First-principles data

[PBE0-D3(BJ)] gas-phase reaction Al(OiPr)3 → AlH(OiPr)2 + Me2CO: magnitude of the transition state's imaginary frequency = 385 cm-1, C-H distance in the transition state (breaking bond) = 1.963 Å, Al-O distance in the transition state (breaking bond) = 1.892 Å, Al-H distance in the transition state (forming bond) = 1.656 Å
[PBE0-D3(BJ)] gas-phase reaction MoCpEt(CO)3 + SiH4 → MoCpH(CO)3 + SiH3Et: magnitude of the transition state's imaginary frequency = 275 cm-1, Si-H distance in the transition state (breaking bond) = 1.745 Å, Mo-C distance in the transition state (breaking bond) = 2.495 Å, Mo-H distance in the transition state (forming bond) = 1.779 Å, C-Si distance in the transition state (forming bond) = 2.146 Å
[PBE0-D3(BJ)] gas-phase reaction Sc(OEt)3 + NH3 → Sc(NH2)(OEt)2 + EtOH: magnitude of the transition state's imaginary frequency = 573 cm-1, N-H distance in the transition state (breaking bond) = 1.460 Å, Sc-O distance in the transition state (breaking bond) = 2.140 Å, O-H distance in the transition state (forming bond) = 1.113 Å, Sc-N distance in the transition state (forming bond) = 2.142 Å
[PBE0-D3(BJ)] the gas-phase reaction B(NiPr2)3 → B(NHiPr)(NiPr2)2 + propene: magnitude of the transition state's imaginary frequency = 1056 cm-1, C-H distance in the transition state (breaking bond) = 1.668 Å, N-C distance in the transition state (breaking bond) = 1.616 Å, N-H distance in the transition state (forming bond) = 1.145 Å
[PBE0-D3(BJ)] gas-phase reaction SbH3 + NH3 → SbH2(NH2) + H2: magnitude of the transition state's imaginary frequency = 1402 cm-1, N-H distance in the transition state (breaking bond) = 1.209 Å, Sb-H distance in the transition state (breaking bond) = 2.261 Å, H-H distance in the transition state (forming bond) = 1.140 Å, Sb-N distance in the transition state (forming bond) = 2.176 Å
[PBE0-D3(BJ)] gas-phase reaction MoOCl4 + HF → MoOFCl3 + HCl: magnitude of the transition state's imaginary frequency = 514 cm-1, F-H distance in the transition state (breaking bond) = 1.158 Å, Mo-Cl distance in the transition state (breaking bond) = 2.721 Å, Cl-H distance in the transition state (forming bond) = 1.542 Å, Mo-F distance in the transition state (forming bond) = 2.110 Å
[ωB97M-V] gas-phase reaction IrCl3 + H2 → IrHCl2 + HCl: magnitude of the transition state's imaginary frequency = 642 cm-1, H-H distance in the transition state (breaking bond) = 1.420 Å, Ir-Cl distance in the transition state (breaking bond) = 2.394 Å, Cl-H distance in the transition state (forming bond) = 1.511 Å, Ir-H distance in the transition state (forming bond) = 1.591 Å
[PBE0-D3(BJ)] gas-phase reaction TeH(iBu) → TeH2 + Me2C=CH2: magnitude of the transition state's imaginary frequency = 275 cm-1, C-H distance in the transition state (breaking bond) = 1.116 Å, Te-C distance in the transition state (breaking bond) = 3.839 Å, Te-H distance in the transition state (forming bond) = 2.771 Å
[PBE0-D3(BJ)] gas-phase reaction VO(OiPr)3 + NH3 → VO(NH2)(OiPr)2 + iPrOH: magnitude of the transition state's imaginary frequency = 565 cm-1, N-H distance in the transition state (breaking bond) = 1.419 Å, V-O distance in the transition state (breaking bond) = 2.074 Å, O-H distance in the transition state (forming bond) = 1.089 Å, V-N distance in the transition state (forming bond) = 2.058 Å
[PBE0-D3(BJ)] gas-phase reaction Sn(OiPr)2 → Sn(OH)(OiPr) + propene: magnitude of the transition state's imaginary frequency = 1872 cm-1, C-H distance in the transition state (breaking bond) = 1.375 Å, O-C distance in the transition state (breaking bond) = 1.945 Å, O-H distance in the transition state (forming bond) = 1.263 Å
[PBE0-D3(BJ)] the gas-phase reaction TiCp2HMe → TiCp2 + CH4: magnitude of the transition state's imaginary frequency = 875 cm-1, Ti-H distance in the transition state (breaking bond) = 1.685 Å, Ti-C distance in the transition state (breaking bond) = 2.201 Å, C-H distance in the transition state (forming bond) = 1.456 Å
[PBE0-D3(BJ)] gas-phase reaction MoF6 + H2O → MoF5(OH) + HF: magnitude of the transition state's imaginary frequency = 440 cm-1, O-H distance in the transition state (breaking bond) = 1.281 Å, Mo-F distance in the transition state (breaking bond) = 2.213 Å, F-H distance in the transition state (forming bond) = 1.073 Å, Mo-O distance in the transition state (forming bond) = 2.039 Å
[PBE0-D3(BJ)] the gas-phase reaction SiH3Cl + HF → SiH3F + HCl: magnitude of the transition state's imaginary frequency = 409 cm-1, F-H distance in the transition state (breaking bond) = 1.051 Å, Si-Cl distance in the transition state (breaking bond) = 2.422 Å, Cl-H distance in the transition state (forming bond) = 1.657 Å, Si-F distance in the transition state (forming bond) = 1.930 Å
[ωB97M-V] gas-phase reaction NbH5 + H2O → NbH4(OH) + H2: magnitude of the transition state's imaginary frequency = 1169 cm-1, O-H distance in the transition state (breaking bond) = 1.164 Å, Nb-H distance in the transition state (breaking bond) = 1.843 Å, H-H distance in the transition state (forming bond) = 1.132 Å, Nb-O distance in the transition state (forming bond) = 2.121 Å
[PBE0-D3(BJ)] gas-phase reaction RhCp(C2H4)2 + H2 → RhH(C2H4)2 + CpH: magnitude of the transition state's imaginary frequency = 1099 cm-1, H-H distance in the transition state (breaking bond) = 1.205 Å, Rh-C distance in the transition state (breaking bond) = 2.710 Å, C-H distance in the transition state (forming bond) = 1.444 Å, Rh-H distance in the transition state (forming bond) = 1.613 Å
[PBE0-D3(BJ)] the gas-phase reaction Nb(NEtMe)5 + H2O → Nb(NEtMe)4(OH) + HNEtMe: magnitude of the transition state's imaginary frequency = 674 cm-1, O-H distance in the transition state (breaking bond) = 1.120 Å, Nb-N distance in the transition state (breaking bond) = 2.258 Å, N-H distance in the transition state (forming bond) = 1.415 Å, Nb-O distance in the transition state (forming bond) = 2.328 Å
[PBE0-D3(BJ)] gas-phase reaction Ni(acac)2 → Ni(acac)(CH3) + CH3C(O)CHCO, acac: acetylacetonate (remark: a ground state's spin is unsure; a bond opens before this saddle, over an unknown barrier): magnitude of the transition state's imaginary frequency = 307 cm-1, C-C distance in the transition state (breaking bond) = 1.958 Å, Ni-O distance in the transition state (breaking bond) = 2.933 Å, Ni-C distance in the transition state (forming bond) = 2.011 Å
[ωB97M-V] gas-phase reaction Ir(acac)(chd) + H2 → IrH(chd) + Hacac, acac: acetylacetonato, chd: 1,3-cyclohexadiene: magnitude of the transition state's imaginary frequency = 1220 cm-1, H-H distance in the transition state (breaking bond) = 1.120 Å, Ir-O distance in the transition state (breaking bond) = 2.452 Å, O-H distance in the transition state (forming bond) = 1.212 Å, Ir-H distance in the transition state (forming bond) = 1.716 Å
[PBE0-D3(BJ)] gas-phase reaction HfCl3(NMe2) → HfHCl3 + MeN=CH2: magnitude of the transition state's imaginary frequency = 205 cm-1, C-H distance in the transition state (breaking bond) = 1.995 Å, Hf-N distance in the transition state (breaking bond) = 2.308 Å, Hf-H distance in the transition state (forming bond) = 1.880 Å
[PBE0-D3(BJ)] gas-phase reaction ZnMe(NMe2) → ZnHMe + MeN=CH2: magnitude of the transition state's imaginary frequency = 637 cm-1, C-H distance in the transition state (breaking bond) = 1.629 Å, Zn-N distance in the transition state (breaking bond) = 2.086 Å, Zn-H distance in the transition state (forming bond) = 1.680 Å
[PBE0-D3(BJ)] gas-phase reaction Te(OEt)2 + H2O → Te(OH)(OEt) + EtOH: magnitude of the transition state's imaginary frequency = 345 cm-1, O-H distance in the transition state (breaking bond) = 1.404 Å, Te-O distance in the transition state (breaking bond) = 2.171 Å, O-H distance in the transition state (forming bond) = 1.070 Å, Te-O distance in the transition state (forming bond) = 2.224 Å
[PBE0-D3(BJ)] gas-phase reaction InMe2(OMe) → InHMe2 + HCHO: magnitude of the transition state's imaginary frequency = 288 cm-1, C-H distance in the transition state (breaking bond) = 1.914 Å, In-O distance in the transition state (breaking bond) = 2.403 Å, In-H distance in the transition state (forming bond) = 1.837 Å
[PBE0-D3(BJ)] gas-phase reaction Rh(iPr-amd)3 + NH3 → Rh(NH2)(iPr-amd)2 + HiPr-amd, iPr-amd: N,N'-diisopropylacetamidinato: magnitude of the transition state's imaginary frequency = 797 cm-1, N-H distance in the transition state (breaking bond) = 1.283 Å, Rh-N distance in the transition state (breaking bond) = 3.276 Å, N-H distance in the transition state (forming bond) = 1.235 Å, Rh-N distance in the transition state (forming bond) = 2.035 Å
[PBE0-D3(BJ)] gas-phase reaction Cu(OEt) → Cu(OH) + C2H4: magnitude of the transition state's imaginary frequency = 1257 cm-1, C-H distance in the transition state (breaking bond) = 1.601 Å, O-C distance in the transition state (breaking bond) = 1.519 Å, O-H distance in the transition state (forming bond) = 1.114 Å